DFT results

1. elementary step RhH(PF3)4* → Rh(PF3)4* + H* on H-covered Rh(111) with 7.6 preadsorbed H atoms per nm², A = 1.57 nm²: RPBE//rev-vdW-DF2 (remark: the reactant is unbound in this method, so this means little) activation barrier from the adsorbed reactant 0.22 eV
2. the reaction CC(O)O* → CO2* + C* on Ir(100): RPBE//rev-vdW-DF2 activation barrier from the adsorbed reactant 0.55 eV
3. Al(acac)(ads) → Al(ads) + acac(ads) on RuAl(110) with mixed Al/Ru termination, acac: acetylacetonate: RPBE//rev-vdW-DF2 (remark: a much lower path may exist; DFT didn't follow the whole path) activation barrier from the adsorbed reactant 2.36 eV
4. MoCl4* → MoCl3* + Cl* on Mo(321) precovered with 5.4 Al/nm², A = 1.11 nm²: optB88-vdW//rev-vdW-DF2 (remark: the same calculation in rev-vdW-DF2 missed its lab check on clean surfaces' barriers; it may split as it lands) activation barrier from the adsorbed reactant 0.11 eV
5. RuH2(PF3)4* → RuH2(PF3)3* + PF3* on Ru(0001) precovered with 7.5 O atoms/nm², A = 1.59 nm²: RPBE//rev-vdW-DF2 (remark: an adsorbed state may be short-lived; it may split as it lands; an earlier saddle may be higher; further bonds break past the saddle; the reactant is unbound in this method, so this means little) activation barrier from the adsorbed reactant 0.07 eV
6. Si3H8* → SiH3SiH2* + SiH3* on the Ni/Si-terminated NiSi(111) surface with 0.6 iPr-dad nm⁻² preadsorbed, 1.54 nm² cell, iPr-dad: 1,4-diisopropyl-1,4-diazabutadiene: RPBE//rev-vdW-DF2 (remark: an adsorbed state may be short-lived; a lower path, on which other bonds change too, may exist; the reactant is unbound in this method, so this means little) activation barrier from the adsorbed reactant 0.89 eV
7. reaction Al(EtCp)* → Al* + (EtCp)* on Al-terminated NiAl(100): optB88-vdW//rev-vdW-DF2 (remark: the same calculation in rev-vdW-DF2 missed its lab check; an adsorbate's ring lies on the surface, and has nearly left its metal; the barrier may be far too high, as the path may not begin at the reactant's lowest pose) activation barrier from the adsorbed reactant 0.52 eV